Relaxed structures from a DFT study of Si on Al's site at the As core of the 90° Shockley partial in AlAs (F-43m)

They can include metastable forms and reference structures, such as a clean host or a free molecule. Learned potentials proposed many of the starting structures, and made any amorphous part.

The defect in the dipole's cell (Al287As288Si, net moment 1 μB), relaxed in r2SCAN:
576
Lattice="19.6482 -19.728 0.0167 22.0094 19.728 -0.0284 0 0 16.0645" pbc="T T T"
Al 22.73 -16.021 0.013
As 22.63 -13.559 0.009
Al 18.003 -12.739 0.009
As 10.989 -10.28 0.016
As 17.98 -10.273 0.007
As 24.897 -10.244 0.004
Al 20.305 -9.45 0.009
As 20.351 -6.986 0.012
As 27.231 -6.991 0.01
Al 15.722 -6.162 0.004
Al 22.674 -6.154 0.013
Al 29.543 -6.212 0.027
Al 8.621 -6.127 0.012
As 8.537 -3.66 0.014
As 15.858 -3.698 0.003
As 22.815 -3.69 0.017
As 29.6 -3.746 0.019
Al 3.82 -2.863 0.006
Al 18.225 -2.878 0.014
Al 25.146 -2.857 0.017
As 18.582 -0.431 0.013
Al 1.103 0.417 0.011
Al 20.919 0.42 0.02
As 21.189 2.874 0.008
Al 30.611 3.622 0.042
Al 16.671 3.745 0.003
Al 23.523 3.713 0.012
As 30.649 6.106 0.022
As 16.736 6.186 0.006
As 23.632 6.173 0.006
Al 19.04 6.997 0.002
Al 25.964 6.989 0.011
Al 32.988 6.954 -0.007
As 12.15 9.436 -0.002
As 19.061 9.45 0.001
As 26.001 9.455 -0.001
Al 14.465 10.198 0.007
Al 21.363 10.283 -0.007
Al 28.33 10.277 0.005
As 14.45 12.631 0.025
As 21.324 12.743 -0.017
As 28.308 12.748 -0.012
Al 23.632 13.569 -0.018
As 3.449 -0.415 0.071
Al 7.996 0.432 0.054
Al 31.921 -3.047 0.163
Al 14.072 0.631 0.169
As 32.496 -0.607 0.554
Al 11.517 0.642 1.541
As 34.802 -0.618 1.706
As 12.255 -3.603 1.872
As 10.957 2.982 1.938
As 16.969 -16.851 2.007
Al 19.282 -16.018 2.015
As 19.172 -13.559 2.015
As 26.062 -13.514 1.995
Al 14.466 -12.791 2.014
Al 21.483 -12.732 2.016
As 14.472 -10.301 2.011
As 21.459 -10.271 2.015
As 28.333 -10.26 2.005
Al 16.811 -9.461 2.017
Al 30.644 -9.498 2.02
Al 9.827 -9.419 2.029
Al 23.767 -9.432 2.017
As 30.636 -7.063 2.033
As 16.863 -6.987 2.023
As 23.811 -6.973 2.018
As 9.84 -6.921 2.019
Al 19.206 -6.165 2.021
Al 12.192 -6.092 1.956
Al 26.124 -6.149 2.02
As 5.04 -3.668 2.021
As 19.352 -3.699 2.029
As 26.248 -3.683 2.026
Al 35.159 -3.056 1.973
Al 14.685 -2.852 1.986
Al 21.701 -2.858 2.026
Al 28.577 -2.901 2.049
As 22.07 -0.409 2.017
As 28.933 -0.4 2.016
Al 17.506 0.418 2.021
Al 24.451 0.421 2.006
Al 39.309 0.422 1.975
As 4.229 2.873 2
As 17.748 2.871 2.011
As 24.693 2.877 2.008
Al 34.196 3.525 1.998
Al 20.063 3.707 2.014
Al 27.059 3.669 2.027
Al 6.485 3.768 1.972
Al 13.234 3.818 2.008
As 34.132 6.038 1.99
As 27.138 6.143 2.012
As 13.29 6.244 2.01
As 20.17 6.165 2.01
Al 29.484 6.948 2.039
Al 8.706 7.03 1.965
Al 15.604 6.993 2.019
Al 22.483 7.001 2.011
As 15.611 9.432 2.026
As 29.514 9.437 2.011
As 22.52 9.463 2.003
Al 17.906 10.257 2.009
Al 24.838 10.292 2.004
As 17.867 12.71 2.003
As 24.813 12.757 1.993
Al 20.156 13.551 1.992
Al 27.136 13.593 1.998
As 20.039 16.007 1.976
Al 22.325 16.851 1.975
As 21.989 19.305 1.98
Al 32.953 -6.358 2.066
As 32.934 -3.952 2.143
Al 7.365 -2.792 2.055
As 15.183 -0.424 2.063
Al 4.656 0.428 2.05
As 31.705 2.716 2.095
As 7.054 -0.337 2.173
Si 31.191 0.344 2.264
As 11.814 -0.417 3.751
Al 11.187 -2.803 3.939
As 38.104 -0.425 3.924
Al 35.664 0.338 3.909
As 20.443 -16.85 4.019
Al 22.742 -16.016 4.027
As 15.665 -13.591 4.018
As 22.634 -13.558 4.022
Al 17.993 -12.752 4.02
Al 24.929 -12.72 4.02
As 10.991 -10.299 4.026
As 17.981 -10.286 4.02
As 24.901 -10.264 4.022
Al 20.305 -9.455 4.022
Al 13.314 -9.424 4.011
Al 27.202 -9.445 4.017
As 20.359 -6.992 4.022
As 27.223 -6.997 4.028
As 13.341 -6.929 3.995
Al 29.529 -6.213 4.04
Al 15.699 -6.134 4.024
Al 22.68 -6.149 4.026
Al 8.683 -6.025 4.031
As 36.274 -3.762 4.029
As 15.803 -3.66 4.034
As 22.83 -3.691 4.027
As 8.709 -3.503 4.038
Al 3.796 -2.871 4.019
Al 18.192 -2.862 4.025
Al 25.161 -2.851 4.048
As 32.329 -0.57 4.033
As 3.453 -0.418 4.011
As 25.553 -0.409 4.031
Al 1.124 0.422 3.994
Al 20.907 0.42 4.022
As 35.424 2.802 3.996
As 14.324 2.878 3.986
As 21.198 2.874 4.015
As 7.558 3.018 4.005
Al 16.627 3.697 4.021
Al 23.534 3.709 4.016
Al 37.764 3.668 3.98
Al 9.846 3.811 3.991
As 9.853 6.249 3.967
As 16.721 6.151 4.023
As 23.644 6.174 4.012
Al 32.986 6.93 4.01
Al 12.151 7.033 4.017
Al 19.026 6.978 4.018
Al 25.975 6.999 4.014
As 19.053 9.432 4.013
As 12.148 9.466 4.018
As 26.02 9.472 4.006
Al 14.465 10.218 4.043
Al 21.355 10.273 4.011
Al 28.354 10.309 4.013
As 21.316 12.732 4
As 28.361 12.8 4
Al 16.716 13.513 4.016
Al 23.622 13.561 3.998
As 23.502 16.019 3.984
Al 18.874 16.857 3.973
As 29.575 -3.771 4.07
Al 31.852 -2.956 4.099
As 18.545 -0.413 4.064
Al 14.091 0.418 4.083
As 28.198 2.843 4.062
Al 30.587 3.58 4.145
As 30.65 6.074 4.052
As 14.445 12.649 4.071
Al 27.935 0.382 4.176
Al 8.039 0.62 4.281
Al 10.348 0.617 5.413
Al 39.293 0.41 5.934
As 16.949 -16.86 6.017
Al 19.269 -16.029 6.024
As 19.164 -13.566 6.029
As 26.061 -13.514 6.041
Al 14.492 -12.752 6.025
Al 21.478 -12.738 6.03
As 14.486 -10.275 6.015
As 21.453 -10.276 6.03
As 28.34 -10.257 6.022
Al 16.82 -9.453 6.024
Al 30.647 -9.473 6.04
Al 9.828 -9.422 6.032
Al 23.761 -9.434 6.027
As 16.87 -6.986 6.019
As 23.805 -6.977 6.034
As 30.642 -7.036 6.05
As 9.842 -6.925 6.033
Al 19.208 -6.165 6.025
Al 12.19 -6.081 6.021
Al 26.117 -6.15 6.038
As 5.01 -3.705 6.017
As 19.346 -3.706 6.02
As 12.251 -3.587 6.028
Al 21.689 -2.865 6.024
Al 35.133 -2.912 6.034
Al 7.319 -2.814 6.032
As 34.785 -0.473 6.006
As 22.032 -0.417 6.016
Al 24.368 0.428 6.009
As 4.214 2.878 6.025
As 10.979 2.944 5.951
As 17.745 2.863 6.026
As 24.67 2.884 6.029
Al 34.229 3.628 6.032
Al 13.263 3.745 6.002
Al 20.062 3.695 6.022
Al 27.024 3.708 6.048
Al 6.48 3.765 6.038
As 34.178 6.112 6.016
As 13.288 6.191 6.007
As 20.172 6.156 6.023
As 27.125 6.172 6.029
Al 8.709 7.028 5.988
Al 15.594 6.979 6.033
Al 22.485 6.99 6.02
Al 29.476 6.959 6.045
As 15.61 9.422 6.045
As 29.511 9.445 6.021
As 22.518 9.452 6.015
Al 17.908 10.246 6.021
Al 24.835 10.277 6.014
As 17.875 12.694 6.012
As 24.802 12.739 6.003
Al 20.157 13.557 6.005
Al 27.121 13.566 6.003
As 20.038 16.017 5.984
Al 22.326 16.858 5.99
As 22.009 19.317 5.972
Al 32.938 -6.25 6.081
As 32.902 -3.812 6.131
As 26.251 -3.698 6.053
Al 14.665 -2.806 6.065
Al 28.552 -2.805 6.073
As 6.749 -0.413 6.106
As 29.179 -0.446 6.109
Al 4.475 0.417 6.062
Al 17.384 0.417 6.079
As 31.883 2.77 6.137
As 15 -0.358 6.2
Al 32.297 0.318 6.287
As 10.217 -0.412 7.692
Al 10.837 -2.795 7.939
Al 27.807 0.384 7.919
Al 35.963 0.393 7.911
As 20.429 -16.855 8.035
Al 22.725 -16.021 8.043
As 15.677 -13.562 8.036
As 22.629 -13.559 8.039
Al 18.002 -12.738 8.038
Al 24.916 -12.694 8.035
As 10.985 -10.285 8.045
As 17.978 -10.273 8.037
As 24.895 -10.246 8.037
Al 20.302 -9.451 8.037
Al 13.32 -9.445 8.026
Al 27.204 -9.443 8.03
As 13.369 -6.967 8.007
As 20.344 -6.989 8.039
As 27.227 -6.995 8.043
Al 15.719 -6.159 8.03
Al 22.664 -6.156 8.038
Al 8.612 -6.136 8.043
As 36.285 -3.8 8.01
As 8.521 -3.677 8.046
As 15.855 -3.7 8.027
As 22.79 -3.696 8.04
Al 3.816 -2.865 8.036
Al 18.218 -2.876 8.034
Al 25.111 -2.854 8.03
As 18.59 -0.434 8.025
As 25.444 -0.407 8.027
As 38.274 -0.436 7.986
Al 1.105 0.416 8.042
Al 20.91 0.421 8.018
As 28.184 2.844 8.042
As 35.467 2.829 8.03
As 7.624 2.881 8.013
As 21.193 2.873 8.034
As 14.406 3.016 8.022
Al 23.523 3.711 8.035
Al 37.786 3.703 8.008
Al 9.874 3.779 7.961
Al 16.691 3.76 8.036
As 9.851 6.221 7.986
As 16.756 6.2 8.038
As 23.634 6.171 8.033
Al 32.975 6.947 8.02
Al 12.155 7 8.013
Al 19.053 7.005 8.033
Al 25.963 6.992 8.039
As 12.152 9.437 8.018
As 19.068 9.455 8.03
As 25.998 9.455 8.028
Al 14.454 10.234 8.047
Al 21.369 10.284 8.023
Al 28.329 10.269 8.031
As 21.326 12.743 8.013
As 28.302 12.738 8.017
Al 16.721 13.488 8.017
Al 23.632 13.568 8.012
As 23.516 16.027 7.998
Al 18.886 16.83 8.001
Al 29.535 -6.208 8.059
As 29.593 -3.76 8.072
As 3.445 -0.417 8.104
Al 7.927 0.406 8.075
Al 30.583 3.593 8.098
As 30.638 6.088 8.053
As 14.427 12.678 8.074
Al 31.899 -3.029 8.22
Al 13.979 0.618 8.29
As 32.386 -0.621 8.689
Al 11.652 0.612 9.39
As 34.705 -0.613 9.755
As 12.264 -3.584 9.889
As 16.977 -16.846 10.034
Al 19.288 -16.016 10.046
As 19.172 -13.559 10.045
As 26.061 -13.523 10.025
Al 14.47 -12.772 10.043
Al 21.482 -12.736 10.047
As 14.474 -10.287 10.041
As 21.451 -10.276 10.045
As 28.334 -10.27 10.032
Al 16.811 -9.457 10.046
Al 30.65 -9.517 10.042
Al 23.757 -9.443 10.047
As 30.643 -7.089 10.049
As 23.788 -6.987 10.047
As 9.845 -6.915 10.048
Al 19.197 -6.166 10.049
Al 26.097 -6.174 10.046
Al 12.194 -6.072 9.982
As 26.187 -3.716 10.044
Al 35.141 -3.033 10.018
Al 21.67 -2.862 10.047
Al 14.706 -2.826 10.017
As 28.761 -0.458 9.997
Al 24.314 0.438 10.021
Al 39.34 0.43 9.998
As 4.223 2.869 10.03
As 10.966 2.935 9.956
As 17.769 2.864 10.041
As 24.67 2.886 10.049
Al 34.179 3.575 10.028
Al 20.071 3.703 10.047
Al 27.038 3.692 10.049
Al 6.481 3.758 9.995
Al 13.229 3.804 10.001
As 34.139 6.075 10.023
As 13.293 6.238 10.036
As 20.179 6.162 10.041
As 27.128 6.161 10.049
Al 8.706 7.022 9.991
Al 15.603 6.994 10.041
Al 22.489 7 10.041
As 15.612 9.435 10.049
As 29.514 9.443 10.042
As 22.523 9.462 10.034
Al 17.91 10.253 10.039
Al 24.84 10.292 10.035
As 17.873 12.703 10.032
As 24.813 12.756 10.024
Al 20.162 13.547 10.023
Al 27.135 13.588 10.027
As 20.049 16.004 10.006
Al 22.334 16.849 10.008
As 22.012 19.304 10.021
Al 9.828 -9.411 10.056
As 16.858 -6.985 10.052
Al 32.937 -6.31 10.132
As 5.037 -3.674 10.051
As 19.33 -3.703 10.057
Al 28.495 -2.919 10.057
Al 7.36 -2.798 10.087
As 15.282 -0.429 10.088
As 21.98 -0.41 10.052
Al 4.647 0.425 10.088
Al 17.556 0.405 10.064
As 31.742 2.766 10.148
Al 29.479 6.954 10.062
As 32.894 -3.881 10.25
As 7.029 -0.348 10.215
Al 31.015 0.395 10.435
As 11.803 -0.395 11.702
As 38.121 -0.424 11.935
Al 35.731 0.407 11.86
As 15.675 -13.571 12.046
Al 24.924 -12.738 12.049
Al 27.186 -9.488 12.045
Al 13.316 -9.412 12.041
As 13.341 -6.92 12.022
As 29.484 -3.919 12.044
As 36.288 -3.772 12.043
Al 25.102 -2.872 12.049
Al 11.202 -2.771 11.956
As 25.379 -0.416 12.047
Al 1.144 0.423 12.036
Al 14.093 0.399 12.043
Al 27.684 0.416 11.972
As 14.323 2.867 11.994
As 35.447 2.852 12.012
As 7.559 3.011 12.03
Al 16.623 3.687 12.034
Al 37.79 3.693 12.005
Al 9.851 3.8 11.972
As 16.723 6.142 12.044
As 9.852 6.24 11.993
Al 12.15 7.025 12.037
Al 19.027 6.971 12.046
Al 25.971 7.011 12.05
Al 32.984 6.955 12.036
As 19.057 9.426 12.042
As 12.149 9.457 12.05
As 26.02 9.482 12.043
Al 21.359 10.269 12.041
Al 28.355 10.315 12.043
As 21.323 12.728 12.03
As 28.364 12.804 12.032
Al 16.725 13.5 12.043
Al 23.627 13.559 12.03
As 23.51 16.018 12.017
Al 18.885 16.851 11.998
As 20.446 -16.853 12.053
Al 22.744 -16.023 12.06
As 22.628 -13.567 12.055
Al 18.001 -12.744 12.051
As 10.99 -10.28 12.059
As 17.979 -10.281 12.051
As 24.883 -10.287 12.052
Al 20.301 -9.457 12.053
As 27.184 -7.05 12.053
As 20.344 -6.996 12.054
Al 29.5 -6.336 12.055
Al 22.661 -6.161 12.054
Al 15.702 -6.135 12.058
Al 8.688 -6.019 12.059
As 15.807 -3.665 12.067
As 22.784 -3.702 12.056
As 8.72 -3.499 12.064
Al 3.804 -2.873 12.051
Al 18.193 -2.863 12.065
As 3.474 -0.418 12.065
As 18.57 -0.419 12.122
Al 20.907 0.423 12.091
As 28.195 2.845 12.075
As 21.195 2.876 12.06
Al 30.607 3.626 12.139
Al 23.524 3.718 12.054
As 30.641 6.109 12.094
As 23.642 6.182 12.052
Al 14.466 10.206 12.066
As 14.454 12.637 12.097
Al 31.703 -3.052 12.244
Al 8.049 0.614 12.301
As 31.173 -0.633 12.757
Al 10.383 0.631 13.385
As 28.898 -0.613 13.838
As 34.823 -0.486 13.901
As 16.957 -16.856 14.045
As 14.493 -10.258 14.047
Al 28.47 -3.032 14.041
Al 35.135 -2.95 14.032
Al 39.302 0.417 13.956
As 10.967 2.956 13.963
Al 13.245 3.749 13.986
As 13.286 6.192 14.035
As 34.195 6.159 14.042
Al 8.711 7.019 14.014
Al 17.912 10.236 14.049
As 17.884 12.686 14.038
As 24.805 12.743 14.039
Al 20.164 13.552 14.033
Al 27.127 13.57 14.035
As 20.049 16.015 14.008
Al 22.335 16.857 14.02
As 22.012 19.315 14.001
Al 19.277 -16.028 14.058
As 19.163 -13.568 14.062
As 26.062 -13.519 14.074
Al 14.512 -12.729 14.055
Al 21.476 -12.744 14.064
As 21.444 -10.284 14.064
As 28.337 -10.267 14.055
Al 23.75 -9.454 14.058
Al 30.648 -9.496 14.077
Al 9.829 -9.415 14.068
Al 16.828 -9.445 14.059
As 30.642 -7.06 14.085
As 16.873 -6.981 14.056
As 23.777 -7 14.064
As 9.844 -6.919 14.066
Al 32.948 -6.305 14.113
Al 19.21 -6.164 14.064
Al 26.088 -6.206 14.064
Al 12.193 -6.082 14.051
As 26.16 -3.754 14.065
As 5.019 -3.699 14.052
As 19.348 -3.705 14.064
As 12.253 -3.589 14.05
Al 21.69 -2.865 14.073
Al 7.333 -2.819 14.056
Al 14.666 -2.831 14.096
As 22.038 -0.416 14.089
Al 4.511 0.418 14.112
Al 17.401 0.418 14.112
Al 24.363 0.442 14.081
As 4.222 2.876 14.061
As 17.73 2.865 14.058
As 24.667 2.892 14.067
Al 20.054 3.696 14.063
Al 27.018 3.712 14.053
Al 34.276 3.695 14.054
Al 6.488 3.762 14.062
As 20.166 6.157 14.059
As 27.124 6.175 14.062
Al 15.596 6.966 14.051
Al 22.481 6.993 14.058
Al 29.471 6.978 14.082
As 15.616 9.405 14.065
As 22.517 9.454 14.052
As 29.51 9.459 14.06
Al 24.836 10.281 14.051
As 32.917 -3.865 14.168
As 6.805 -0.41 14.164
As 15.002 -0.374 14.182
As 31.938 2.846 14.152
Al 32.601 0.47 14.38
As 10.36 -0.386 15.728
Al 35.965 0.383 15.871
As 13.371 -6.966 16.041
As 36.295 -3.801 16.018
Al 10.867 -2.811 15.977
As 25.595 -0.411 16.025
As 38.273 -0.439 15.996
Al 27.982 0.432 15.985
As 35.472 2.817 16.04
As 28.224 2.872 16.038
Al 37.797 3.697 16.04
Al 9.874 3.794 15.973
As 9.851 6.229 16.022
Al 12.155 7 16.046
Al 16.729 13.48 16.04
As 23.518 16.029 16.034
Al 18.896 16.826 16.02
As 20.432 -16.854 16.071
As 15.677 -13.567 16.068
Al 24.917 -12.693 16.067
Al 13.325 -9.444 16.062
Al 27.206 -9.443 16.063
As 7.633 2.891 16.05
As 14.345 3.028 16.052
